Experimentally, K3Sb (cubic, Fm-3m) has an electron affinity of 0.9 eV (p-type). At the LDA level, the (110) surface of cubic K3Sb (space group Fm-3m) (8.7 Å film) shows an electron affinity χ of 2.89 eV.
At the GGA-PBE level, an ultrathin sheet of HfZrSe₃S shows an ionization potential (IP) of 5.59 eV.